Compound, System, Functional, Remark, "Si 2p3/2 core ionization energy (relative to the vacuum level of the surface with no adsorbate, calibrated using one experimental peak) [eV]", ΔBE(Si 2p3/2) vs. the substrate peak [eV], Initial-state contribution to the substrate-referenced silicon 2p3/2 binding-energy shift [eV], Si 2p3/2 final-state shift vs. the substrate line [eV]
clean Si(100)-p(2×2) surface with asymmetric dimers, "surface Si atom (bonded to 3 Si, and to O of the adsorbate; 0.4 Å below the adsorbate-free surface's top heavy atom) beside intact adsorbed Mo(CO)6, coverage 0.85 × 10¹⁴ cm⁻²", r2SCAN ΔSCF on r2SCAN+rVV10 geometries, "its lab check passed, but had no case like this; at best metastable, as a reacted form is lower", 105.30, 1.06, 0.99, 0.07